First-principles data

Ga2Si2O7 (P21/c, #14), negative charge carriers (e⁻) by HSE06 + SOC -> Seebeck coefficient at 300 K and a carrier concentration of 1e+18 cm⁻³ -376 μV/K, Seebeck coefficient at 300 K and a carrier concentration of 1e+19 cm⁻³ -188 μV/K, Seebeck coefficient at 300 K and a carrier concentration of 1e+20 cm⁻³ -56 μV/K
Mg2Ta2O7 (magnesium tantalum oxide) (P-1, #2), hole transport by HSE06 + SOC -> Seebeck coefficient at 300 K and a carrier concentration of 1e+18 cm⁻³ 696 μV/K, Seebeck coefficient at 300 K and a carrier concentration of 1e+19 cm⁻³ 498 μV/K, Seebeck coefficient at 300 K and a carrier concentration of 1e+20 cm⁻³ 302 μV/K, Seebeck coefficient at 300 K and a carrier concentration of 1e+21 cm⁻³ 125 μV/K